DFT results

ScGe$_2$SbTe$_5$ (No. 156) by rev-vdW-DF2 -> effective mass of electrons 0.26 mₑ
CaCd$_2$P$_2$ (No. 164), pressure: 6 GPa by r²SCAN (remark: doubtful) -> effective mass of electrons 0.37 mₑ
NaCl-type magnesium telluride by PBE -> effective mass of electrons 0.21 mₑ
LiInSeTe (No. 24), ε$_{biax}$ = +1.5% in the (001) plane by PBE -> effective mass of electrons 0.21 mₑ
Sr$_2$HfZrO$_6$ (No. 87) by LDA -> effective mass of electrons 0.67 mₑ
zirconium silicate (No. 13), pressure: 8 GPa by PBE -> effective mass of electrons 1.55 mₑ
zinc silicon nitride (No. 160), pressure: 15 GPa by MS2 -> effective mass of electrons 0.44 mₑ
ZnSnBr$_6$, nanosheet, biaxially strained in plane by +1% by PBEsol (remark: doubtful) -> effective mass of electrons 1.00 mₑ
thortveitite-type magnesium pyroarsenate by r²SCAN -> effective mass of electrons 0.42 mₑ
MgZnSe$_2$ (No. 156) by PBEsol -> effective mass of electrons 0.13 mₑ
In$_2$Ga$_2$SeTe$_3$ (No. 42), ε$_{biax}$ = -1.5% in the (100) plane by r²SCAN+rVV10 (remark: doubtful: the gap is so narrow that the bands may be inverted) -> effective mass of electrons 0.19 mₑ
calcio-olivine (dicalcium silicate), ε$_{biax}$ = -3% in the (001) plane by r²SCAN -> effective mass of electrons 0.59 mₑ